G0W0@ωB97X-D3(BJ)//ωB97X-D3(BJ) gives gaseous BF3(SMe2) (name: (dimethyl sulfide)trifluoroboron) (remark: not checked against measurements) a binding energy of occupied level 14 (counted from the highest, with levels of like energy grouped) of 21.1 eV, a binding energy of occupied level 15 (counted from the highest, with levels of like energy grouped) of 24.0 eV, a binding energy of occupied level 16 (counted from the highest, with levels of like energy grouped) of 26.3 eV, a binding energy of occupied level 17 (counted from the highest, with levels of like energy grouped) of 36.5 eV and a binding energy of occupied level 18 (counted from the highest, with levels of like energy grouped) of 37.6 eV.
G0W0@ωB97X-D3(BJ)//ωB97X-D3(BJ) predicts that gaseous MgCp(NHtBu) (name: (tert-butylamido)(cyclopentadienyl)magnesium) (remark: not checked against measurements) has a binding energy of occupied level 14 (counted from the highest, with levels of like energy grouped) of 17.9 eV, a binding energy of occupied level 15 (counted from the highest, with levels of like energy grouped) of 22.1 eV, a binding energy of occupied level 16 (counted from the highest, with levels of like energy grouped) of 22.5 eV, a binding energy of occupied level 17 (counted from the highest, with levels of like energy grouped) of 23.1 eV, a binding energy of occupied level 18 (counted from the highest, with levels of like energy grouped) of 26.4 eV and a binding energy of occupied level 19 (counted from the highest, with levels of like energy grouped) of 27.0 eV.
G0W0@ωB97X-D3(BJ)//ωB97X-D3(BJ) gives gaseous Ga(C5Me5) (name: (pentamethylcyclopentadienyl)gallium) (remark: not checked against measurements) a binding energy of occupied level 14 (counted from the highest, with levels of like energy grouped) of 22.6 eV, a binding energy of occupied level 15 (counted from the highest, with levels of like energy grouped) of 22.9 eV, a binding energy of occupied level 16 (counted from the highest, with levels of like energy grouped) of 24.4 eV, a binding energy of occupied level 17 (counted from the highest, with levels of like energy grouped) of 24.5 eV, a binding energy of occupied level 18 (counted from the highest, with levels of like energy grouped) of 24.6 eV and a binding energy of occupied level 19 (counted from the highest, with levels of like energy grouped) of 26.9 eV.
G0W0@ωB97X-D3(BJ)//ωB97X-D3(BJ) gives gaseous GaMe2(OCH2CF3) (name: dimethyl(2,2,2-trifluoroethoxo)gallium) (remark: not checked against measurements) a binding energy of occupied level 14 (counted from the highest, with levels of like energy grouped) of 18.7 eV, a binding energy of occupied level 15 (counted from the highest, with levels of like energy grouped) of 20.1 eV, a binding energy of occupied level 16 (counted from the highest, with levels of like energy grouped) of 22.0 eV, a binding energy of occupied level 17 (counted from the highest, with levels of like energy grouped) of 22.2 eV, a binding energy of occupied level 18 (counted from the highest, with levels of like energy grouped) of 22.4 eV and a binding energy of occupied level 19 (counted from the highest, with levels of like energy grouped) of 24.4 eV.
G0W0@ωB97X-D3(BJ)//ωB97X-D3(BJ) predicts that gaseous GeH3(NEt2) (name: (diethylamino)germane) (remark: not checked against measurements) has a binding energy of occupied level 14 (counted from the highest, with levels of like energy grouped) of 20.6 eV, a binding energy of occupied level 15 (counted from the highest, with levels of like energy grouped) of 23.0 eV, a binding energy of occupied level 16 (counted from the highest, with levels of like energy grouped) of 24.4 eV and a binding energy of occupied level 17 (counted from the highest, with levels of like energy grouped) of 27.5 eV.